Calculated properties

Calculations on TiReOsSi (F-43m) with PBE yield a ΔH_f of -0.4 eV per atom.